{"compound": "(211) twin interface in monoclinic HfO2", "method": "DFT-r2SCAN", "remark": "may depend on the cell's size", "minimum Hf-Hf distance [Å]": 3.14, "smallest Hf-O interatomic separation [Å]": 1.95, "minimum O-O distance [Å]": 2.33}
{"compound": "amorphous InGaZnO4 (quenching rate = 270 K/ps) with one O atom replaced by N", "system": "O site originally coordinated by two Zn (2.00, 2.00 Å), In (2.09 Å) and Ga (2.26 Å), EF at the CBM, referenced to ½N2 and ½O2", "method": "DFT-HSE06", "remark": "a learned potential made the glass; not checked against measurements, and a related check on crystals missed; a single hole may be bound too weakly; one site in one model", "formation energy of the defect in the 0 charge state [eV]": 4.32}
{"compound": "CH2C(CH)O(a) → CHC(CH)O(a) + H(a) on the Ru(10-15) facet", "method": "rev-vdW-DF2", "remark": "not checked against measurements", "reaction energy relative to isolated adsorbed species, without coadsorbate interactions [eV]": 0.04}
{"compound": "BN", "space_group": "F-43m", "system": "C on B's site next to C on B's site, charge +1, Cs symmetry, atom: the defect's C with the longer distance to its nearest N, with 3 N as neighbours", "method": "PBEsol at r2SCAN's lattice", "largest wavenumber from the one-atom partial Hessian (rest of the lattice frozen) [cm-1]": 1009}
{"compound": "gas-phase dissociative electron attachment e⁻ + CH3CO → CMe + O⁻", "system": "parent molecule: acetyl radical", "method": "CCSD(T)//ωB97X-D3(BJ)", "remark": "not checked against measurements", "0 K thermochemical limit for the reaction [eV]": 6.35}
{"compound": "bare tungsten(110)", "system": "MoOF4 adsorbed, 1.13 nm² supercell, gas pressure 10 Pa", "method": "transition-state theory on rev-vdW-DF2//r2SCAN+rVV10", "remark": "this method missed its lab check on desorption; the adsorbed molecule has a nearly broken bond", "log10 of the equilibrium fractional coverage by the intact molecule at 250 °C, ignoring reactions": 0.0}
{"compound": "a-SiO2 with a surface OH coverage of 4.1 per nm²", "system": "MoOF4 adsorbed on a full inhibitor layer of (dimethylamino)trimethylsilane (bound by SiMe3(NMe2) + H* → SiC3H9* + C2H7N; 2.8 per nm²), less one molecule per cell,, lateral cell area: 1.45 nm²", "method": "transition-state theory on HSE06-D3(BJ)//r2SCAN+rVV10", "remark": "not checked against measurements; one patch of a glass that a learned potential made; the slab has a lower form; with estimated vibrations", "Arrhenius activation energy Ea,des for desorption of the intact molecule, T = 400 °C [eV]": 0.76, "log10[k_des,mol (s⁻¹)] at 250 °C": 9.8, "log10[k_des,mol (s⁻¹)] at 400 °C": 11.4, "log10[k_des,mol (s⁻¹)] at 550 °C": 12.4}
{"compound": "bixbyite indium sesquioxide", "space_group": "Ia-3", "system": "interstitial Fe atom (Fe_i), lowest-energy state along the hop path", "method": "DFT-PBEsol", "remark": "not checked against measurements", "defect relaxation volume in charge state +3 at EF = E_VBM [Å^3]": 12.3, "ΔV_rel (q = +3, EF = EC) [Å^3]": 28.2}
{"compound": "short-circuited Au(001)/BaTiO3(001)/Au(001) capacitor with a tetragonal P4mm film", "system": "17 cation planes thick, ending in TiO2, fcc Au strained to fit the film, abrupt single-domain model, planes counted from the interface that the polarization points away from", "method": "r2SCAN+rVV10", "remark": "not checked against measurements", "electronic density of states D(EF) in cation layer 13 [per eV per cation]": 0.91, "electronic density of states D(EF) in cation layer 14 [per eV per cation]": 0.011, "electronic density of states D(EF) in cation layer 15 [per eV per cation]": 0.73, "electronic density of states D(EF) in cation layer 16 [per eV per cation]": 0.0086, "electronic density of states D(EF) in cation layer 17 [per eV per cation]": 0.29}
{"compound": "isolated Nb⁰–Pd⁰ atom pair", "system": "lowest electronic state found, unrestricted calculation", "method": "scalar-relativistic r2SCAN", "Nα − Nβ at R = 1.4 Å": 3, "Nα − Nβ at R = 1.5 Å": 3, "Nα − Nβ at R = 1.6 Å": 3, "Nα − Nβ at R = 1.8 Å": 3, "Nα − Nβ at R = 2 Å": 3, "Nα − Nβ at R = 2.2 Å": 3}
{"compound": "missing O atom near the interface of amorphous HfO2 with amorphous In2O3", "system": "0.5 Å deep in the a-In2O3 layer measured from interface 2, bonded to 1 Hf and 2 In", "method": "DFT-HSE06", "remark": "one site in one model", "net spin magnetic moment in charge state +1 [Bohr magnetons]": 1, "shortest In···In separation across the vacancy, charge state +1 [Å]": 3.35, "Hirshfeld spin moment of the In atom carrying the most spin, charge state +1 [Bohr magnetons]": 0.46}
{"compound": "clean (001) surface of C54-TiSi2", "system": "reaction Ru(dmpd)2 → C14H21Ru* + H* (by C-H scission; Ru(dmpd)2 = bis(2,4-dimethylpentadienyl)ruthenium), lateral cell area: 1.57 nm²", "method": "rev-vdW-DF2//r2SCAN+rVV10", "remark": "not checked against measurements; other bonds change too; the slab has a lower form", "E(adsorbed products) − E(separated reactants), with the surface annealed [eV]": -2.84}